Calculated properties

compound & system & functional & remark & result \\
\hline
interstitial H at the metastable form of the coincidence interface of IrAl(110) with O-terminated α-quartz SiO2(0001) & most stable site, one solute atom per 1.27 nm², matched at 10:6 surface cells, rotated by 0°, SiO2 strained by 1.4% and -0.6% & DFT (r2SCAN) & an idealized interface, with no sites tried inside the SiO2; the partner has distorted; the clean interface may be only metastable; the host has moments that may be an artifact & distance between the hydrogen solute and its closest iridium neighbor 1.57 Å; atoms-in-molecules (AIM) charge of the H solute atom -0.05 e; volume of the Voronoi polyhedron around the H solute 16.5 Å³ \\
interfacial H at coincident Ir(111)/TiN(001) & most stable site, one solute atom per 1.02 nm², matched at 16:11 surface cells, rotated by 4.3°, TiN strained by 3.6% and 0.3% & DFT (r2SCAN) & an idealized interface, with no sites tried inside the TiN & distance between the hydrogen solute and its closest iridium neighbor 1.79 Å; distance between the hydrogen solute and its closest nitrogen neighbor 1.97 Å; atoms-in-molecules (AIM) charge of the H solute atom -0.10 e; volume of the Voronoi polyhedron around the H solute 8.7 Å³ \\